First-principles data

PBEsol run on Ga₂Pt₂SrY in C2/m finished: electronic DOS in a window of about ±0.4 eV centered on the Fermi energy = 0.588 states/eV per atom
HSE12s run on AgTa₂ in P1̄ finished: electronic DOS in a window of about ±0.4 eV centered on the Fermi energy = 0.671 states/eV per atom
HSE12 run on Rh2AgSe4 in I41/amd, neutral Rh-on-Ag antisite, 28-atom cell finished: electronic DOS in a window of about ±0.4 eV centered on the Fermi energy = 0.284 states/eV per atom
r2SCAN+SOC run on AuC₂SbTi₄ in P6̄m2, point defect Va_{Au}⁰, 32-atom cell finished: electronic DOS in a window of about ±0.4 eV centered on the Fermi energy = 0.623 states/eV per atom
LDA run on Ca₃Pt₄Si₂ in C2/m finished: electronic DOS in a window of about ±0.4 eV centered on the Fermi energy = 0.487 states/eV per atom
r²SCAN run on HfMn₂Nb in P4/mmm, point defect Zr_{Nb}, 1 in 8 finished: electronic DOS in a window of about ±0.4 eV centered on the Fermi energy = 0.785 states/eV per atom, electron spin polarization in an energy window around EF = -55.71 %, largest local magnetic moment (spin contribution) = 0.716 μB
WC run on CoGa2 in Fm-3m finished: electronic DOS in a window of about ±0.4 eV centered on the Fermi energy = 0.617 states/eV per atom
r2SCAN+SOC run on AgSn₂ in I4/mmm, point defect Va_{Sn}⁰, 27-atom cell finished: electronic DOS in a window of about ±0.4 eV centered on the Fermi energy = 0.388 states/eV per atom
r2SCAN+SOC run on Se₂Y₃ in P3̄m1 finished: electronic DOS in a window of about ±0.4 eV centered on the Fermi energy = 0.672 states/eV per atom
rVV10 run on ordered Zr₀.₅Ti₀.₅Te₂ in P2/m, point defect Mo_{Zr}, 1 in 4 finished: electronic DOS in a window of about ±0.4 eV centered on the Fermi energy = 0.494 states/eV per atom, electron spin polarization in an energy window around EF = 5.22 %, M_tot per cell = 2.316 μB, largest local magnetic moment (spin contribution) = 1.555 μB
PBEsol run on La₂NiS in Cmcm (remark: doubtful: it relaxed to a cell whose proportions differ from the given one's by over 8%) finished: electronic DOS in a window of about ±0.4 eV centered on the Fermi energy = 0.768 states/eV per atom
r2SCAN+SOC run on Ta2W3Mo2 in C2/m, neutral Ta-on-W antisite (14-fold site), 28-atom cell finished: electronic DOS in a window of about ±0.4 eV centered on the Fermi energy = 0.535 states/eV per atom
PBEsol run on Ag₅Pt in P6̄m2, point defect Au_{Ag} (site 2 of 3), 1 in 20 (remark: doubtful) finished: electronic DOS in a window of about ±0.4 eV centered on the Fermi energy = 0.356 states/eV per atom
r²SCAN run on HfTiAsP in P-6m2, Si substituting for As (next to 6 Hf), 12.5% Si finished: electronic DOS in a window of about ±0.4 eV centered on the Fermi energy = 0.361 states/eV per atom
optB88-vdW run on CoCu₃Mo₄Nb₄Ti₄ in P4̄3m finished: electronic DOS in a window of about ±0.4 eV centered on the Fermi energy = 0.910 states/eV per atom
r2SCAN+rVV10 run on Ru₃Si₂V in P4/mmm, point defect Va_{Ru}⁰ (14-fold site), 24-atom cell finished: electronic DOS in a window of about ±0.4 eV centered on the Fermi energy = 0.416 states/eV per atom, electron spin polarization in an energy window around EF = 29.49 %, M_tot per cell = 3.376 μB, largest local magnetic moment (spin contribution) = 0.913 μB
PBEsol run on LaInAl in Pnma, neutral Al vacancy, 24-atom cell finished: electronic DOS in a window of about ±0.4 eV centered on the Fermi energy = 0.740 states/eV per atom
HISS run on TaSiC2 in Cm finished: electronic DOS in a window of about ±0.4 eV centered on the Fermi energy = 0.240 states/eV per atom
PBEsol run on ordered LaGa₀.₈Al₀.₂ in P4/mmm, point defect Va_{Ga}⁰ (site 1 of 2), 40-atom cell finished: electronic DOS in a window of about ±0.4 eV centered on the Fermi energy = 0.725 states/eV per atom
PBEsol run on CuSb₂Sn in I4̄2d, point defect Va_{Cu}⁰, 32-atom cell finished: electronic DOS in a window of about ±0.4 eV centered on the Fermi energy = 0.491 states/eV per atom
PBEsol run on CuTi₂V₂ in Fmmm finished: electronic DOS in a window of about ±0.4 eV centered on the Fermi energy = 1.211 states/eV per atom
HISS run on Hf₃In₃Rh₂ in P31m finished: electronic DOS in a window of about ±0.4 eV centered on the Fermi energy = 0.318 states/eV per atom
HSE12+SOC run on C₄SiTaZr₂ in P3m1, point defect Ga_{Si}, 1 in 4 finished: electronic DOS in a window of about ±0.4 eV centered on the Fermi energy = 0.252 states/eV per atom
HISS run on Ta2Ru in Cmcm, neutral Ru-on-Ta antisite (next to 6 Ru and 8 Ta), 36-atom cell finished: electronic DOS in a window of about ±0.4 eV centered on the Fermi energy = 0.400 states/eV per atom